Simulation summary

Formula; Space group; Method; Distance to the next valence band of its spin [eV]
Pb2CrTaO6; Fm-3m; r2SCAN+U; 0.07
AuGdSe2; #113; r2SCAN meta-GGA; 0.00
NaAgFeBr5; C2/c; r2SCAN+U+rVV10; 0.05
Ca2AgO3; C2/m; r2SCAN meta-GGA; 0.56
K3Pb2NpS6; C2/m; r2SCAN+rVV10; 0.14
HfPdKF7; #52; r2SCAN meta-GGA; 0.00
IrNiLiF6; #102; r2SCAN+U; 0.00
Cs2AgC2O6; #12; r2SCAN meta-GGA; 0.53